Computed values

rigid-ion Morse (force field) run on Ca2MgO3 [No. 164] finished: Voigt–Reuss–Hill shear modulus = 63.55 GPa, VRH Young's modulus = 164.0 GPa, single-crystal elastic constant C11 = 193.6 GPa, single-crystal elastic constant C12 = 96.63 GPa, single-crystal elastic constant C13 = 93.16 GPa, single-crystal elastic constant C33 = 223.0 GPa
r²SCAN run on NaIBr6 [No. 148] finished: Voigt–Reuss–Hill shear modulus = 6.00 GPa, VRH Young's modulus = 15.51 GPa, single-crystal elastic constant C11 = 20.58 GPa, single-crystal elastic constant C12 = 7.16 GPa, single-crystal elastic constant C13 = 8.28 GPa
MACE-MPA-0 (machine-learned potential) run on Na2GeBr4 [No. 65] finished: Voigt–Reuss–Hill shear modulus = 7.81 GPa, VRH Young's modulus = 19.87 GPa, Poisson's ratio (Hill) = 0.272, v_L (polycrystal) = 2.752 km/s, S-wave velocity of the polycrystalline material = 1.539 km/s, Debye temperature from elastic constants = 161.5 K
PET-OMat-S (machine-learned potential) run on Y2SbSe [No. 166] finished: Voigt–Reuss–Hill shear modulus = 34.09 GPa, VRH Young's modulus = 87.56 GPa, single-crystal elastic constant C11 = 110.4 GPa, single-crystal elastic constant C12 = 37.90 GPa, single-crystal elastic constant C13 = 54.48 GPa, single-crystal elastic constant C33 = 94.82 GPa